Calculated properties

## In7Cu3 in No. 229
HSE06 hybrid DFT results
density of states within about 0.4 eV of the Fermi level: 0.324 states/eV per atom

## Cu4La2GeSbP2 in No. 24
DFT-LDA results
density of states within about 0.4 eV of the Fermi level: 0.222 states/eV per atom

## AlAg2TeSe4 in No. 1, Ge replacing Al (Ge(Al)), 1 in every 4 substituted
HISS results
density of states within about 0.4 eV of the Fermi level: 0.295 states/eV per atom

## Ba2Bi2O7 in Imma, Sr substituting for Ba (site 2 of 2), 1 in 8
GGA-PBEsol results
remark: doubtful: the average over energy may be far from the value at the Fermi level itself, and can even change the other way
density of states within about 0.4 eV of the Fermi level: 0.167 states/eV per atom

## InNb12Sb3 in No. 47, neutral Nb vacancy (V(Nb)) (site 3 of 5), supercell size: 32 atoms
GGA-PBEsol results
remark: doubtful: the average over energy may be far from the value at the Fermi level itself, and can even change the other way
density of states within about 0.4 eV of the Fermi level: 0.887 states/eV per atom

## NiCoHf2Si2Ge2 in No. 6
TASK results
density of states within about 0.4 eV of the Fermi level: 0.352 states/eV per atom

## Pt7MgCa2P3 in No. 119, neutral Pt vacancy (V(Pt)) (site 2 of 4), supercell size: 26 atoms
GGA-PBEsol results
density of states within about 0.4 eV of the Fermi level: 0.347 states/eV per atom

## W6Ta5Hf in No. 12, neutral Ta vacancy (V(Ta)) (site 1 of 3), supercell size: 24 atoms
mBEEF results
density of states within about 0.4 eV of the Fermi level: 0.935 states/eV per atom

## ZnPd2CoSc4 in No. 166
HSEsol results
density of states within about 0.4 eV of the Fermi level: 0.460 states/eV per atom

## Ti4GeN3 in No. 194, C replacing N (C(N)) (site 1 of 2), C doping level: 16.7%
GGA-PBEsol results
density of states within about 0.4 eV of the Fermi level: 0.403 states/eV per atom

## MnScAsO in No. 129, Hf replacing Sc (Hf(Sc)), 1 in every 8 substituted
GGA-PBEsol results
density of states within about 0.4 eV of the Fermi level: 0.364 states/eV per atom
spin polarisation near the Fermi level: -13.24 %
largest spin moment on one atom: 1.668 μB

## La2Ir4CuP3 in P-4m2, Ca substituting for La, 1 in 6
GGA-PBEsol results
density of states within about 0.4 eV of the Fermi level: 0.378 states/eV per atom

## ditantalum silicide (Ta2Si) in No. 140, Pb replacing Ta (Pb(Ta)), 1 in every 16 substituted
r2SCAN+rVV10 results
density of states within about 0.4 eV of the Fermi level: 0.529 states/eV per atom

## Ru3VSi2 in No. 123
r2SCAN+rVV10 results
density of states within about 0.4 eV of the Fermi level: 0.382 states/eV per atom
spin polarisation near the Fermi level: 39.37 %
largest spin moment on one atom: 1.137 μB

## NiCo2W in No. 123, neutral Co antisite on the W site (Co(W)), supercell size: 32 atoms
AM05+SOC results
density of states within about 0.4 eV of the Fermi level: 0.934 states/eV per atom
net spin moment of the cell: 6.1 μB
largest spin moment on one atom: 1.968 μB
largest orbital moment on one atom, in size: 0.140 μB

## Mn3Fe2Si3 in P63/mcm, Cd substituting for Mn, 1 in 12
GGA-PBEsol results
density of states within about 0.4 eV of the Fermi level: 0.966 states/eV per atom
spin polarisation near the Fermi level: -13.06 %
net spin moment of the cell: 25.18 μB
largest spin moment on one atom: 2.452 μB

## Al7Ti8Ge in No. 69, intermediate defect pair
HISS results
density of states within about 0.4 eV of the Fermi level: 0.474 states/eV per atom

## GaIn3La3 in No. 2, neutral In antisite on the Ga site (In(Ga)), supercell size: 28 atoms
HSE06 hybrid DFT results
density of states within about 0.4 eV of the Fermi level: 0.657 states/eV per atom

## Ga4InCu3Ca2 in No. 115
r2SCAN+rVV10 results
density of states within about 0.4 eV of the Fermi level: 0.362 states/eV per atom

## SnGaRu2Sc4 in No. 166, As replacing Sn (As(Sn)), 1 in every 4 substituted
mBEEF results
density of states within about 0.4 eV of the Fermi level: 0.494 states/eV per atom

## Fe3S in No. 82
r2SCAN meta-GGA results
density of states within about 0.4 eV of the Fermi level: 0.703 states/eV per atom
spin polarisation near the Fermi level: -38.62 %
largest spin moment on one atom: 2.637 μB

## Sn2Rh3Sc2 in No. 160, Si replacing Sn (Si(Sn)) (11-fold site), 1 in every 8 substituted
HSE06 hybrid DFT results
density of states within about 0.4 eV of the Fermi level: 0.298 states/eV per atom

## Cu2YLa in No. 225, Au replacing Cu (Au(Cu)), 1 in every 16 substituted
HSE06 hybrid DFT results
density of states within about 0.4 eV of the Fermi level: 0.643 states/eV per atom

## Sn11Au6Ni6La6Sb in No. 35
HSE06 hybrid DFT results
density of states within about 0.4 eV of the Fermi level: 0.319 states/eV per atom